DFT results

We ran r²SCAN with HSE06 band edges on a Pt atom occupying a La lattice site in C-type La2O3 (24d site, 6-fold O coordination, mean distance 2.45 Å) and found that its q_min (lowest stable charge state) is -3 e.
When Sb on Ge's site next to interstitial F in diamond-cubic Ge in Fd-3m (at the measured lattice, charge 0, atom: F with 1 Sb at 2.31 Å and 9 Ge at 2.49 to 2.92 Å, part of the defect) is calculated with r²SCAN ΔSCF (remark: such values missed their lab check, which had only other elements; one k-point can split like atoms by about 0.3 eV), the F 1s XPS chemical shift vs. interstitial F (q = -1) is 0.53 eV, the initial-state contribution to the F 1s core-level shift relative to interstitial F in charge state -1 is 0.46 eV and the final-state component of the F 1s CLS (vs. F_i with q = -1) is 0.07 eV.